First-principles data

r2SCAN gives BaSr2TeO6 in P21/c a B/G of 2.21, a longitudinal sound velocity of 5.31 km s⁻¹, a transverse acoustic velocity of 2.82 km s⁻¹, an average elastic wave velocity v_m of 3.15 km s⁻¹, a characteristic Debye temperature Θ of 373 K and a κ_ph,min of 0.96 W/mK.

r²SCAN+U predicts that monoclinic sodium iron fluoride Na₃FeF₆ in P2₁/c has a B/G of 1.93, a longitudinal sound velocity of 5.27 km s⁻¹, a transverse acoustic velocity of 2.92 km s⁻¹, an average elastic wave velocity v_m of 3.25 km s⁻¹, a characteristic Debye temperature Θ of 419 K and a κ_ph,min of 1.2 W/mK.

r2SCAN predicts that orthorhombic copper germanide Cu₅Ge in Cmmm (remark: metallic, and in good metals electrons carry most of the heat) has a B/G of 3.36, a longitudinal sound velocity of 4.85 km s⁻¹, a transverse acoustic velocity of 2.24 km s⁻¹, an average elastic wave velocity v_m of 2.52 km s⁻¹, a characteristic Debye temperature Θ of 328 K and a κ_ph,min of 0.99 W/mK.

r²SCAN+U predicts that Ba3CoRu2O9 in Cmcm has a B/G of 2.18, a longitudinal sound velocity of 5.37 km s⁻¹, a transverse acoustic velocity of 2.87 km s⁻¹, an average elastic wave velocity v_m of 3.20 km s⁻¹, a characteristic Debye temperature Θ of 399 K and a κ_ph,min of 1.1 W/mK.

r2SCAN gives orthorhombic Ti₄PN₂ in Cmcm (remark: metallic, and in good metals electrons carry most of the heat) a B/G of 1.93, a longitudinal sound velocity of 8.49 km s⁻¹, a transverse acoustic velocity of 4.70 km s⁻¹, an average elastic wave velocity v_m of 5.23 km s⁻¹, a characteristic Debye temperature Θ of 684 K and a κ_ph,min of 1.9 W/mK.

r2SCAN gives Ag5Al6 in Cm (remark: metallic, and in good metals electrons carry most of the heat) a B/G of 3.32, a longitudinal sound velocity of 4.66 km s⁻¹, a transverse acoustic velocity of 2.16 km s⁻¹, an average elastic wave velocity v_m of 2.43 km s⁻¹, a characteristic Debye temperature Θ of 285 K and a κ_ph,min of 0.77 W/mK.

r2SCAN gives triclinic Ta₆Al₈O₂₇F in P1 a B/G of 1.98, a longitudinal sound velocity of 7.25 km s⁻¹, a transverse acoustic velocity of 3.98 km s⁻¹, an average elastic wave velocity v_m of 4.44 km s⁻¹, a characteristic Debye temperature Θ of 610 K and a κ_ph,min of 1.8 W/mK.

r2SCAN gives rhombohedral Sr-Rh-Pd-Al compound Sr₂RhPdAl₆ in R3̄m (remark: metallic, and in good metals electrons carry most of the heat) a B/G of 1.70, a longitudinal sound velocity of 5.77 km s⁻¹, a transverse acoustic velocity of 3.31 km s⁻¹, an average elastic wave velocity v_m of 3.68 km s⁻¹, a characteristic Debye temperature Θ of 394 K and a κ_ph,min of 0.89 W/mK.